First-principles data

aqueous cleavage of the Si-N bond of Si(NH2)2(OH)-NHSiH3 (a cluster model of silicon nitride) by HO2⁻ (keeping its O-O bond), 3 added explicit waters, c(etchant) = 1 mol/L, along the associative path
functional: r²SCAN-D4/SMD//B3LYP-D4
remark: this method missed its lab check; in ωB97M-V/SMD it lies below a neighboring minimum, so is no barrier from that side
ΔG‡(TS2, H transfer) measured from the separated reactants at 25 °C: 10.9 kJ/mol

amorphous multicomponent oxide with In, Ga and Zn cations in a mole ratio of 1:1:4, Zn atom (bonded to 3 O and 1 H; to 4 O without the defect; 1.77 Å from the defect) at an O vacancy holding one H (charge +1; as H on metal; the missing O was bonded to 1 In, 1 Ga and 2 Zn; nearest metals Ga at 1.9 Å, Zn at 2.0 Å, In at 2.5 Å, Zn at 2.6 Å and Zn at 3.3 Å)
functional: LAK on r²SCAN geometries
remark: such values missed their lab check; a learned potential made the glass
nuclear quadrupole coupling constant C_Q of ⁶⁷Zn: 19.6 MHz